Simulation summary

Calculations on a Sn_In center in In₂AlSb₃ (space group No. 119) with HSE06 yield a charge-state transition level (+/0) referenced to the VBM of 0.94 eV and a charge-state transition level (+/0) under the CBM of 0.00 eV. Calculations on a S_In center in In₂Se₂S (space group No. 12) (on the 4i (0.12, 0, 0.44) site) with HSE06 (remark: The perfect crystal gains by a distortion that a defect or a carrier set off in another calculation, so it is probably unstable at 0 K, and these numbers are for the undistorted form) yield a charge-state transition level (+/0) referenced to the VBM of 1.02 eV, a charge-state transition level (+/0) under the CBM of 0.97 eV, a charge-state transition level (0/-) referenced to the VBM of 1.02 eV and a charge-state transition level (0/-) under the CBM of 0.97 eV. Calculations on a V_Se center in BaLaAgSe₂S (space group No. 63) with DD-RSH-CAM (remark: further charges may be stable) yield a charge-state transition level (2+/+) referenced to the VBM of 1.45 eV, a charge-state transition level (2+/+) under the CBM of 1.16 eV, a charge-state transition level (+/0) referenced to the VBM of 1.88 eV and a charge-state transition level (+/0) under the CBM of 0.73 eV. Calculations on a Hᵢ center in tricadmium silicate (space group No. 129) with HSE06 yield a charge-state transition level (+/0) referenced to the VBM of 2.50 eV and a charge-state transition level (+/0) under the CBM of 0.02 eV. With DD-RSH-CAM, we obtain for a V_P center in SrCaZnP₂ (space group No. 36) (4a (0, 0.42, 0.8)) (remark: further charges may be stable) a charge-state transition level (2+/+) referenced to the VBM of 0.36 eV and a charge-state transition level (2+/+) under the CBM of 0.85 eV. With DD-RSH-CAM, we obtain for a Sb_Ge center in clinopyroxene magnesium metagermanate a charge-state transition level (+/0) referenced to the VBM of 4.84 eV, a charge-state transition level (+/0) under the CBM of 1.80 eV, a charge-state transition level (0/-) referenced to the VBM of 5.16 eV and a charge-state transition level (0/-) under the CBM of 1.47 eV. Calculations on a V_O center in M-niobium pentoxide (space group No. 139) (16l Wyckoff site, x = 0.07, y = 0.21, z = 0) with DD-RSH-CAM (remark: further charges may be stable; By its imaginary polar vibration the perfect crystal would distort at 0 K, and these numbers are for the undistorted form) yield a charge-state transition level (2+/+) referenced to the VBM of 3.77 eV, a charge-state transition level (2+/+) under the CBM of 0.00 eV, a charge-state transition level (+/0) referenced to the VBM of 3.77 eV and a charge-state transition level (+/0) under the CBM of 0.00 eV. Calculations on the In_Hf–Mg_Hf center in monoclinic hafnium oxide with PBE0 (remark: the host may rearrange around In_Hf–Mg_Hf(+1); the host may rearrange around In_Hf–Mg_Hf(0)) yield a charge-state transition level (+/0) referenced to the VBM of 0.82 eV. Calculations on a Mn_Sn center in AgSnO(AsO₄) (space group No. 15) with DD-RSH-CAM (remark: further charges may be stable) yield a charge-state transition level (0/-) referenced to the VBM of 0.79 eV and a charge-state transition level (0/-) under the CBM of 3.17 eV. With HSE06, we obtain for Mo on Te's site in In2MoO4(TeO3)2 (space group P21/c) (site 4e at 0.39 0.23 0.76) a charge-state transition level (2+/+) referenced to the VBM of 1.98 eV, a charge-state transition level (2+/+) under the CBM of 1.94 eV, a charge-state transition level (+/0) referenced to the VBM of 2.67 eV, a charge-state transition level (+/0) under the CBM of 1.25 eV, a charge-state transition level (0/-) referenced to the VBM of 2.99 eV and a charge-state transition level (0/-) under the CBM of 0.93 eV. With r2SCAN+rVV10 with HSE06 band edges, we obtain for a F_Te center in Ga₂TeS₂ (space group No. 109) a charge-state transition level (+/0) referenced to the VBM of 1.32 eV, a charge-state transition level (+/0) under the CBM of 1.70 eV, a charge-state transition level (0/-) referenced to the VBM of 1.55 eV and a charge-state transition level (0/-) under the CBM of 1.47 eV. With r2SCAN with HSE06 band edges, we obtain for a v_V center in Zn₂VN₃ (space group No. 36) a charge-state transition level (3+/+) referenced to the VBM of 0.97 eV, a charge-state transition level (3+/+) under the CBM of 1.37 eV, a charge-state transition level (-/3-) referenced to the VBM of 2.33 eV and a charge-state transition level (-/3-) under the CBM of 0.02 eV. With HSE06, we obtain for a V_Ta center in monoclinic lanthanum tantalate (remark: further charges may be stable) a charge-state transition level (-/3-) referenced to the VBM of 2.24 eV, a charge-state transition level (-/3-) under the CBM of 2.79 eV, a charge-state transition level (3-/5-) referenced to the VBM of 2.32 eV and a charge-state transition level (3-/5-) under the CBM of 2.71 eV. With r2SCAN with HSE06 band edges, we obtain for a N_Si center in orthorhombic beryllium silicon nitride (space group No. 33) a charge-state transition level (+/0) referenced to the VBM of 2.77 eV, a charge-state transition level (+/0) under the CBM of 3.73 eV, a charge-state transition level (0/-) referenced to the VBM of 3.59 eV, a charge-state transition level (0/-) under the CBM of 2.91 eV, a charge-state transition level (-/2-) referenced to the VBM of 4.49 eV and a charge-state transition level (-/2-) under the CBM of 2.01 eV. Calculations on the Sr_Zr–Ti_Zr center in monoclinic zirconia with HSE06 (remark: the host may rearrange around Sr_Zr–Ti_Zr(0)) yield a charge-state transition level (0/2-) referenced to the VBM of 1.45 eV and a charge-state transition level (0/2-) under the CBM of 3.76 eV. With HSE06, we obtain for a Se_Si center in Ga₂SiSe (space group No. 122) (remark: further charges may be stable) a charge-state transition level (2+/0) referenced to the VBM of 1.55 eV and a charge-state transition level (2+/0) under the CBM of 0.20 eV. Calculations on a Be_B center in Sr₂BN₂F (space group No. 62) with DD-RSH-CAM yield a charge-state transition level (0/-) referenced to the VBM of 1.95 eV and a charge-state transition level (0/-) under the CBM of 3.05 eV. With HSE06, we obtain for Y on Ca's site next to interstitial H in CaF2 (space group Fm-3m) (remark: Y_Ca–H_i(+2) is lower with its parts further apart) a charge-state transition level (2+/0) referenced to the VBM of 5.39 eV and a charge-state transition level (2+/0) under the CBM of 4.06 eV. Calculations on a Tm_Sb center in CsSb(PO₄)₂ (space group No. 147) with HSE06 (remark: further charges may be stable; 4f levels left out) yield a charge-state transition level (-/2-) referenced to the VBM of 1.60 eV and a charge-state transition level (-/2-) under the CBM of 3.64 eV. Calculations on a Fe_Sc center in scandium(III) telluride (space group No. 70) (16g site at (0.12, 0.12, 0.04)) with r2SCAN+rVV10 with HSE06 band edges yield a charge-state transition level (0/-) referenced to the VBM of 0.17 eV and a charge-state transition level (0/-) under the CBM of 0.43 eV. Calculations on Te vacancy in Ba5SnTe6 (space group C2/m) (site 4i at 0.26 0 0.74) with HSE06 (remark: further charges may be stable) yield a charge-state transition level (2+/+) referenced to the VBM of 1.66 eV, a charge-state transition level (2+/+) under the CBM of 0.63 eV, a charge-state transition level (+/0) referenced to the VBM of 1.86 eV and a charge-state transition level (+/0) under the CBM of 0.44 eV. Calculations on the Al_Zn–V_In center in IGZO (space group No. 10) (ordered arrangement of the alloy atoms) with HSE06 (remark: Al_Zn–v_In(+1) can rearrange into a lower defect; the host may rearrange around Al_Zn–v_In(+1); Al_Zn–v_In can rearrange into a lower defect) yield a charge-state transition level (+/-) referenced to the VBM of 1.11 eV and a charge-state transition level (+/-) under the CBM of 1.87 eV. Calculations on a Be_B center in β-calcium tetraborate (crystallographic site 4b, atomic coordinates (0.25, 0.82, 0.02)) with HSE06 (remark: further charges may be stable) yield a charge-state transition level (0/-) referenced to the VBM of 0.96 eV and a charge-state transition level (0/-) under the CBM of 7.63 eV. Calculations on a N_O center in Sc₂In₄O₉ (space group No. 165) (12g site at (0.04, 0.36, 0.92)) with r2SCAN with HSE06 band edges (remark: further charges may be stable) yield a charge-state transition level (3+/0) referenced to the VBM of 1.21 eV, a charge-state transition level (3+/0) under the CBM of 2.80 eV, a charge-state transition level (0/-) referenced to the VBM of 2.17 eV and a charge-state transition level (0/-) under the CBM of 1.84 eV.